First-principles data

crystal  case  method  remark  result
reaction (CH₃)₂NNH₂* → N(CH₃)₂* + NH₂* on Mo(110) precovered with 1.7 PhEt per nm²  1.75 nm² cell, PhEt: ethylbenzene  harmonic transition-state theory on rev-vdW-DF2  this method missed its lab check on clean surfaces' barriers; the search may have missed a lower arrangement of the layer; may be too fast, as any rise to the separated fragments isn't counted  log10(k1/s⁻¹), forward step, T = 200 °C 9.8; log10(k1/s⁻¹), forward step, T = 300 °C 10.5; log10(k1/s⁻¹), forward step, T = 400 °C 11.0
reaction Ni(dmap)2* → Ni(dmap)* + dmap* on Al/Ni-terminated NiAl(110) precovered with 7.3 CH3 per nm²  1.64 nm² cell, dmap: 1-dimethylamino-2-propoxide  harmonic transition-state theory on r2SCAN+rVV10//rev-vdW-DF2  the same calculation in rev-vdW-DF2 missed its lab check on clean surfaces' barriers; only an estimate, as no saddle converged; may be too fast, as any rise to the separated fragments isn't counted; DFT didn't follow the whole path  log10(k1/s⁻¹), forward step, T = 200 °C -5.6; log10(k1/s⁻¹), forward step, T = 300 °C -2.4; log10(k1/s⁻¹), forward step, T = 400 °C -0.2; log10 of the reactive sticking coefficient at 300 °C, neglecting site blocking by the layer -13.6
the reaction H2O* + O* → 2 OH* on Rh(111) precovered with 11.9 O per nm²  1.01 nm² cell  harmonic transition-state theory on r2SCAN+rVV10//rev-vdW-DF2  the same calculation in rev-vdW-DF2 missed its lab check on clean surfaces' barriers; the layer rearranges into a higher form than its reference, and a lower one may exist; the slab's lower magnetic state isn't used  log10 k_fwd (s⁻¹ per site, unit coverages) at 200 °C 3.6; log10 k_fwd (s⁻¹ per site, unit coverages) at 300 °C 5.2; log10 k_fwd (s⁻¹ per site, unit coverages) at 400 °C 6.3; log10 of the backward rate constant in site⁻¹ s⁻¹ at 300 °C and unit coverages 13.1
the reaction Al(CH3)2ClF* + RuF4* → Ru(CH3)F4* + Al(CH3)ClF* on Al/Ru-terminated RuAl(110)  -  harmonic transition-state theory on optB88-vdW//rev-vdW-DF2  the same calculation in rev-vdW-DF2 missed its lab check on barriers; an adsorbate has partly split; only an estimate, as no saddle converged; further bonds break past the saddle  log10 k_fwd (s⁻¹ per site, unit coverages) at 200 °C 1.8; log10 k_fwd (s⁻¹ per site, unit coverages) at 300 °C 3.9; log10 k_fwd (s⁻¹ per site, unit coverages) at 400 °C 5.3
reaction Ti(N(CH3)2)2Cl2* → Ti(CH3NCH2)(N(CH3)2)Cl2* + H* on Al-terminated Al3Ti(110) precovered with 2.9 N(CH3)2 per nm²  slab area 1.4 × 10⁻¹⁴ cm² per cell  harmonic transition-state theory on rev-vdW-DF2  this method missed its lab check on clean surfaces' barriers; the layer rearranges into a higher form than its reference, and a lower one may exist; the program warned about an electronic state; may be too fast, as any rise to the separated fragments isn't counted  log10(k1/s⁻¹), forward step, T = 200 °C -0.2; log10(k1/s⁻¹), forward step, T = 300 °C 2.1; log10(k1/s⁻¹), forward step, T = 400 °C 3.8
the reaction CCHCH2CHCCH2CH2CO* → CCHCH2CHCCHCH2CO* + H* on Pt(111)  -  harmonic transition-state theory on rev-vdW-DF2  this method missed its lab check on barriers  log10(k1/s⁻¹), forward step, T = 200 °C 3.9; log10(k1/s⁻¹), forward step, T = 300 °C 5.6; log10(k1/s⁻¹), forward step, T = 400 °C 6.7; log10 of the backward rate constant in site⁻¹ s⁻¹ at 300 °C and unit coverages 4.2
surface reaction H₂O_ads → OH_ads + H_ads on Ir(111) with 7.8 × 10¹⁴ cm⁻² of preadsorbed Cl  slab area 1.03 × 10⁻¹⁴ cm² per cell  harmonic transition-state theory on optB88-vdW//rev-vdW-DF2  the same calculation in rev-vdW-DF2 missed its lab check on clean surfaces' barriers; the layer rearranges into a higher form than its reference, and a lower one may exist; the search may have missed a lower arrangement of the layer  log10(k1/s⁻¹), forward step, T = 200 °C -1.7; log10(k1/s⁻¹), forward step, T = 300 °C 0.9; log10(k1/s⁻¹), forward step, T = 400 °C 2.7; log10 of the backward rate constant in site⁻¹ s⁻¹ at 300 °C and unit coverages 9.5; log10 of the reactive sticking coefficient at 300 °C, neglecting site blocking by the layer -8.8
CH₂CHCHCH₂* → CH₂CHCHCH* + H* on the Si-terminated (101̄1) surface of hexagonal MoSi₂  -  harmonic transition-state theory on optB88-vdW//rev-vdW-DF2  the same calculation in rev-vdW-DF2 missed its lab check on barriers  log10(k1/s⁻¹), forward step, T = 200 °C 5.1; log10(k1/s⁻¹), forward step, T = 300 °C 6.4; log10(k1/s⁻¹), forward step, T = 400 °C 7.2; log10 of the backward rate constant in site⁻¹ s⁻¹ at 300 °C and unit coverages 4.9; log10 γ at 300 °C, γ = reaction probability per gas-surface collision 0.0
formation of CH₃* and OH* from CH₃OH* on ruthenium (0001) precovered with CH₂CHCHCH₂ at an areal density of 2.0 × 10¹⁴ cm⁻²  slab area 1.02 × 10⁻¹⁴ cm² per cell  harmonic transition-state theory on RPBE//rev-vdW-DF2  a structure isn't fully relaxed; a lower path, on which other bonds change too, may exist; the reactant is unbound in this method, so this means little  log10(k1/s⁻¹), forward step, T = 200 °C 3.3; log10(k1/s⁻¹), forward step, T = 300 °C 5.4; log10(k1/s⁻¹), forward step, T = 400 °C 6.9
reaction Co(tmeda)Cl2* + BH2* → Co(tmeda)Cl* + BH2Cl* on Co(0001)  tmeda: tetramethylethylenediamine  harmonic transition-state theory on r2SCAN+rVV10//rev-vdW-DF2  the same calculation in rev-vdW-DF2 missed its lab check on barriers; a bond is so stretched that an adsorbate may be little more than its pieces; its magnetic state may differ from rev-vdW-DF2's; the barrier may be far too high, as the path may not begin at the reactant's lowest pose; the path's real top is probably higher; only an estimate, as no saddle converged; further bonds break past the saddle  log10 k_fwd (s⁻¹ per site, unit coverages) at 200 °C -6.3; log10 k_fwd (s⁻¹ per site, unit coverages) at 300 °C -3.1; log10 k_fwd (s⁻¹ per site, unit coverages) at 400 °C -0.8
loss of one I atom from adsorbed SiIN(CH₃)₂ to the surface, forming SiN(CH₃)₂* and I*, on Si-terminated Mo₅Si₃(110)  -  harmonic transition-state theory on optB88-vdW//rev-vdW-DF2  the same calculation in rev-vdW-DF2 missed its lab check on barriers  log10(k1/s⁻¹), forward step, T = 200 °C 10.9; log10(k1/s⁻¹), forward step, T = 300 °C 11.3; log10(k1/s⁻¹), forward step, T = 400 °C 11.5; log10 of the backward rate constant in site⁻¹ s⁻¹ at 300 °C and unit coverages 4.4
dissociation of adsorbed SiH₃Cl into adsorbed SiH₃ and Cl on the I-covered, Si-terminated NbSi₂(101̄2) surface (5.2 I nm⁻²)  slab area 1.53 × 10⁻¹⁴ cm² per cell  harmonic transition-state theory on r2SCAN+rVV10//rev-vdW-DF2  the same calculation in rev-vdW-DF2 missed its lab check on clean surfaces' barriers; the saddle has no imaginary mode on a rigid slab; the surface itself rearranges; the layer rearranges into a higher form than its reference, and a lower one may exist  log10(k1/s⁻¹), forward step, T = 200 °C 8.2; log10(k1/s⁻¹), forward step, T = 300 °C 8.6; log10(k1/s⁻¹), forward step, T = 400 °C 9.0; log10 of the reactive sticking coefficient at 300 °C, neglecting site blocking by the layer -2.9
C₂H₄* → 2 CH₂* on Co/Si-terminated CoSi₂(110)  -  harmonic transition-state theory on optB88-vdW//rev-vdW-DF2  the same calculation in rev-vdW-DF2 missed its lab check on barriers  log10(k1/s⁻¹), forward step, T = 200 °C -1.4; log10(k1/s⁻¹), forward step, T = 300 °C 1.2; log10(k1/s⁻¹), forward step, T = 400 °C 3.0; log10 of the backward rate constant in site⁻¹ s⁻¹ at 300 °C and unit coverages -0.6; log10 γ at 300 °C, γ = reaction probability per gas-surface collision -3.4
the reaction Ti(N(CH3)2)3(Cp)* + H* → Ti(N(CH3)2)3* + CpH* on Si-terminated C54-TiSi2(111) precovered with 13.2 H per nm²  1.82 nm² cell  harmonic transition-state theory on rev-vdW-DF2  this method missed its lab check on clean surfaces' barriers; the surface itself rearranges; the layer rearranges into a lower form than its reference; the layer has a lower arrangement that the search missed; the search may have missed a lower arrangement of the layer; may include a further rebuilding of the surface; the barrier may be too low, as DFT didn't follow the whole path; only an estimate, as no saddle converged; may be too fast, as any rise to the separated fragments isn't counted  log10 k_fwd (s⁻¹ per site, unit coverages) at 200 °C -3.2; log10 k_fwd (s⁻¹ per site, unit coverages) at 300 °C -0.5; log10 k_fwd (s⁻¹ per site, unit coverages) at 400 °C 1.4
reaction NiCp(NO)* → Ni(cyclo[CCHCHCHCH])(NO)* + H* on Ni/Si-terminated NiSi(010) (axes b < a < c)  -  harmonic transition-state theory on optB88-vdW//rev-vdW-DF2  the same calculation in rev-vdW-DF2 missed its lab check on barriers  log10(k1/s⁻¹), forward step, T = 200 °C -1.1; log10(k1/s⁻¹), forward step, T = 300 °C 1.3; log10(k1/s⁻¹), forward step, T = 400 °C 3.0; log10 γ at 300 °C, γ = reaction probability per gas-surface collision 0.0
transfer of one chlorine atom from AlCl₃* to the surface, leaving AlCl₂*, on IrAl(110) (Al/Ir-terminated, 2.9 preadsorbed PF₃/nm²)  slab area 1.02 × 10⁻¹⁴ cm² per cell  harmonic transition-state theory on RPBE//rev-vdW-DF2  may be too fast, as any rise to the separated fragments isn't counted  log10(k1/s⁻¹), forward step, T = 200 °C 9.7; log10(k1/s⁻¹), forward step, T = 300 °C 10.3; log10(k1/s⁻¹), forward step, T = 400 °C 10.7; log10 of the reactive sticking coefficient at 300 °C, neglecting site blocking by the layer -2.6